DFT results

Within HSE06 on r2SCAN geometries, an O atom (bonded to 1 In, 1 Ga and 2 Zn; 3.40 Å from the defect) at interstitial H (charge +1; as a hydroxyl; nearest metals In at 2.6 Å, In at 2.7 Å, Zn at 2.8 Å, Zn at 3.0 Å and In at 3.1 Å) in low-density amorphous InGaZnO4 (5.53 g/cm³) (remark: such values missed their lab check; a learned potential made the glass) is found to have a ¹⁷O quadrupolar coupling constant C_Q of -1.81 MHz.